Computed values

AlTaO4 (space group C2/m, No. 12) | DFT-r2SCAN | calculated lowest direct bandgap 4.98 eV | calculated E_gap with SO coupling 4.66 eV
alpha-Al2O3 (space group R-3c, No. 167), vacancy–C defect pair (V_Al–C_Al) | PBE0 (remark: C_Al–v_Al(-3) may not be converged; v_Al can rearrange into a lower defect) | binding energy (C_Al^{0} + V_Al^{3-} ⇌ (C_Al–V_Al)^{3-}, > 0 is attractive) 0.96 eV